First-principles data

compound	symmetry	functional	result
Sn3Si2C3	Pm	PET-MAD-S 1.6 (machine-learned potential)	GH 66.50 GPa; Young's modulus (Voigt–Reuss–Hill average) 167.0 GPa
SnSi5	P3m1	GFN1-xTB (tight binding)	GH 35.12 GPa; Young's modulus (Voigt–Reuss–Hill average) 91.34 GPa; elastic tensor component C11 124.9 GPa; elastic tensor component C12 51.40 GPa; elastic tensor component C13 45.92 GPa; elastic tensor component C33 151.6 GPa
osmium trioxide	Pm-3m	PET-OMAD-S (machine-learned potential)	GH 130.9 GPa; Young's modulus (Voigt–Reuss–Hill average) 329.7 GPa; elastic tensor component C11 605.5 GPa; elastic tensor component C12 39.88 GPa; elastic tensor component C44 73.58 GPa; isotropic Poisson ratio (VRH) 0.260
GaB5N3As3	Cm	PET-OMAD-S (machine-learned potential)	GH 103.8 GPa; Young's modulus (Voigt–Reuss–Hill average) 256.8 GPa